Simulation summary

Calculations on Se_As in LaAsTe (Pnma) (dopant: Se, 12.5%) with DFT (PBEsol) yield a lattice constant a of 7.773 Å, a lattice constant b of 4.179 Å, a lattice constant c of 10.21 Å, a mean distance from the doped site to its 2 nearest neighbours of 2.692 Å and a change in volume per atom of 0.590 %.